First-principles data

compound	symmetry	system	method	remark	result	expt.
Na2SrSnO4	P-6m2	+1.6% [0001] uniaxial strain, lateral dimensions fixed	DFT-PBE	-	calculated VBM–CBM gap 0.41 eV	-
Si2CGe	R3m	-	DFT-PBE	-	V/N 15.3 Å^3/atom	-
Rb2Ge2Cl3Br3	P-4m2	on the lattice of Cs2Ge2Cl3Br3	HSE06@PBE	-	calculated smallest direct gap 0.988 eV	-
PdNiAg2	Pmmm	biaxial ε∥ = +1.6%, (010) plane	DFT-PBE	-	calculated VBM–CBM gap 0.00 eV	-
GeSiO4	Cmmm	-	DFT-PBE	-	calculated smallest direct gap 2.467 eV	-
Ti4CN3	C2/m	-	DFT (r2SCAN)	-	average DOS within approximately ±0.2 eV of the Fermi level 0.366 states/eV per atom	-
Mg4CdSe5	R3m	-	MACE-MPA-0 (machine-learned potential)	-	formation enthalpy -1.13 eV atom⁻¹	-
Pb2BiTaO6	R-3	-	MACE-MPA-0 (machine-learned potential)	-	shear modulus (VRH average) 34.87 GPa; Young's modulus (Voigt–Reuss–Hill average) 93.76 GPa; elastic constant C11 148.0 GPa; elastic constant C12 93.95 GPa; elastic constant C13 65.42 GPa; elastic constant C33 160.0 GPa	-
AlBNSb	Cm	-1.5% strain applied along the [010] axis	vdW-DF-cx	-	average DOS within approximately ±0.2 eV of the Fermi level 0.325 states/eV per atom	-
KNaH2S2	Pm	-1.5% biaxial strain in the (001) plane, other dimensions held	DFT-PBE	without LO-TO splitting	highest-frequency Γ mode without LO–TO splitting 2570 cm-1	-
HgSnN2	R3m	-	PET-MAD-S 1.6 (machine-learned potential)	-	shear modulus (VRH average) 30.53 GPa; Young's modulus (Voigt–Reuss–Hill average) 83.40 GPa; elastic constant C11 146.1 GPa; elastic constant C12 76.00 GPa; elastic constant C13 77.41 GPa; elastic constant C33 184.3 GPa	-
CrNbS4	-	atomically thin sheet	HSEsol	-	largest single-site spin moment (m_max) 2.912 Bohr magnetons	-
Ge2O3	Cmcm	-	r²SCAN+rVV10	-	conduction-band effective mass 0.81 m_0	-
hcp gold	P63/mmc	-	PBE+D3	-	avg. Fermi velocity vF 12.22 10⁵ m/s	-
TaNbS8	P422	-	PET-MAD-S 1.6 (machine-learned potential)	-	V/N 18.8 Å^3/atom	-
Co4NiGe10	I4/mmm	using the Co4NiSi10 cell parameters	DFT (r2SCAN)	-	average DOS within approximately ±0.4 eV of the Fermi level 0.284 states/eV per atom	-
CsCl-type IrAl	-	-	rSCAN	doubtful	average DOS within approximately ±0.2 eV of the Fermi level 0.235 states/eV per atom	-
Ni	Fm-3m	-	DFT-PBEsol	-	density ρ 9.354 g cm⁻³; average distance from each atom to its closest neighbor 2.452 Å; a-axis length 3.467 Å; mean distance d_avg of the 12 nearest atoms from the Ni site 2.452 Å	density = 8.9 g/cm³ (cubic, 293 K), a = 3.52 Å
CdPtCl6	R-3	-	DFT-PBE	doubtful	mh* (harmonic average over directions) 1.916 m_0	-
Sc4In3N7	C2/m	+2% [010] uniaxial strain, lateral dimensions fixed	DFT-PBE	-	mh* (harmonic average over directions) 0.465 m_0; energy difference ΔE with respect to the unstrained lattice 4.185 meV per atom; longitudinal stress in uniaxial tension (+) or compression (−) 5.299 GPa	-
Pb2ZrSnO6	Amm2	-	PBE0@PBE	-	calculated VBM–CBM gap 4.32 eV	-
Hf4Ti2C3N3	Pm	+6.75% shear strain between [001] and [010]	DFT-PBEsol	-	calculated VBM–CBM gap 0.00 eV	-
Pt8Ge3Si5	Pm	(001) biaxial strain, ε∥ = +1%, ε⊥ = 0	PET-MAD-S 1.6 (machine-learned potential)	-	energy difference ΔE with respect to the unstrained lattice 3.424 meV per atom; average in-plane stress (tensile positive) 3.327 GPa	-
GeSiN2O	Cm	biaxial ε∥ = -2.25%, (001) plane	HSE06@PBE	-	calculated smallest direct gap 5.242 eV	-